crystal; symmetry; system; method; remark; result
InF₃; R-3c, #167; zinc atom occupying an indium lattice site (Zn_In); r²SCAN with HSE06 band edges; further charges may be stable; emission width at 300 K (electron capture at charge 0) 0.77 eV
MgHgSn2P4; I-4; Eu on Hg's site; r²SCAN+rVV10 with HSE06 band edges; -; "unpaired electrons (charge +1) 6; unpaired electrons (charge 0) 7"
alpha-CaF₂; -; pair made of an interstitial hydrogen atom and a calcium vacancy defect (Hᵢ–Vac_Ca); HSE06; the host may rearrange around v_Ca(0); binding energy (positive if they attract) (between neutral defects) 6.58 eV
KTb₂CuS₄(011); Cmcm, #63; top layer S, then K and Tb, from the bulk band edges; r2SCAN; 4f levels left out; electron affinity 2.96 eV
monoclinic HfO₂; -; pair made of a niobium atom occupying a hafnium lattice site and a barium atom occupying a hafnium lattice site (Nb_Hf–Ba_Hf); HSE06; "the host may rearrange around Ba_Hf–Nb_Hf(+1); the host may rearrange around Ba_Hf(0)"; binding energy (positive if they attract) (Ba_Hf(0) + Nb_Hf(+1) → Ba_Hf–Nb_Hf(+1)) 0.39 eV
L10 FePd(101); P4/mmm, #123; top layer FePd, then FePd; r2SCAN; -; tensile surface stress averaged over directions 1.1 N/m
Cu₂MgSiTe₃S; Cm, #8; aluminum atom occupying a magnesium lattice site (Al_Mg), in the growth environment that most promotes this defect; r²SCAN+rVV10 with HSE06 band edges; -; "formation energy with Fermi level at valence band top (charge +1) -0.20 eV; formation energy with Fermi level at valence band top (charge 0) 1.18 eV; formation energy with Fermi level at valence band top (charge -1) 2.99 eV"
Sr₆Rh₅O₁₅(10-11); R32, #155; top layer a half layer of O, then O, from the bulk band edges; r2SCAN; -; electron affinity 4.48 eV
TiAl3-type Pd3In; I4/mmm; (112) surface, ending in Pd3In over Pd3In; r2SCAN; -; work function 4.76 eV
LiScO₂; I4₁/amd, #141; magnesium atom occupying a lithium lattice site (Mg_Li), in the growth environment that most promotes this defect; r²SCAN with HSE06 band edges; further charges may be stable; formation energy with Fermi level in mid gap -1.45 eV
CdZn3S4; P-43m; Cr on Zn's site, in the growth that favours it most; r²SCAN with HSE06 band edges; further charges may be stable; "formation energy with Fermi level at valence band top (charge +2) -0.48 eV; formation energy with Fermi level at valence band top (charge +1) -0.29 eV; formation energy with Fermi level at valence band top (charge 0) 0.86 eV; formation energy with Fermi level at valence band top (charge -1) 3.44 eV"
rock-salt MgO; -; pair made of an oxygen vacancy defect and a nitrogen atom occupying an oxygen lattice site (Vac_O–N_O); r2SCAN; -; "metastable transition level above valence band (+4/+3) -1.07 eV; metastable transition level above valence band (+3/+2) -0.51 eV"